ScAuSn in P63mc, (10-10) surface, 15.7 Å film | HSEsol | DOS within ~0.2 eV of E$_F$: 0.266 states/eV per atom
NbNiSi in #129, (100) surface, 8.8 Å thick | r2SCAN | DOS within ~0.2 eV of E$_F$: 0.878 states/eV per atom
SrRhZn in #129, (100) surface, 11.2 Å thick | AM05 (remark: doubtful) | DOS within ~0.2 eV of E$_F$: 0.522 states/eV per atom
ZrRhGa in #189, (10-10) surface, 12.5 Å thick | r2SCAN | DOS within ~0.2 eV of E$_F$: 0.593 states/eV per atom
Mg$_4$Rh$_5$Ge in #123 | r²SCAN+D3(BJ)-ATM+SOC | DOS within ~0.2 eV of E$_F$: 0.387 states/eV per atom
HfTa$_2$Ge$_2$ in #127, (100) surface, 3.5 Å thick | r2SCAN | DOS within ~0.2 eV of E$_F$: 1.133 states/eV per atom
RuPtP, (110) film, about 8 Å thick, with Au for the outermost Pt | HISS+SOC | DOS within ~0.2 eV of E$_F$: 0.346 states/eV per atom
Fe6ZrGe4 in R-3m, (0001) surface, 13.1 Å film | r²SCAN+rVV10 (remark: not the ground state) | DOS within ~0.2 eV of E$_F$: 0.447 states/eV per atom | spin polarization ratio near the Fermi energy: -16.54 % | maximum local spin moment: 2.954 μB
MgPt$_2$Ni in #139, (100) surface, 3.9 Å thick | PBEsol (remark: doubtful) | DOS within ~0.2 eV of E$_F$: 0.876 states/eV per atom
CrAg$_8$ in #139, (001) surface, 4.1 Å thick | PBEsol (remark: doubtful) | DOS within ~0.2 eV of E$_F$: 0.371 states/eV per atom | spin polarization ratio near the Fermi energy: -34.22 %
V$_4$W$_5$ in #139 | HSE06 | DOS within ~0.2 eV of E$_F$: 0.641 states/eV per atom
Hf$_5$MoRu$_4$ in #123, (101) surface, 9.5 Å thick | r²SCAN+SOC | DOS within ~0.2 eV of E$_F$: 0.544 states/eV per atom